MACE-MPA-0 (machine-learned potential) predicts that half-Heusler YAuSn has a longitudinal speed of sound in a polycrystal of 3.914 km/s, a transverse speed of sound in a polycrystal of 2.063 km/s and an elastic Debye temperature of 233.0 K.

PBEsol gives a freestanding sheet of MoReS$_4$ a work function of 4.5 eV.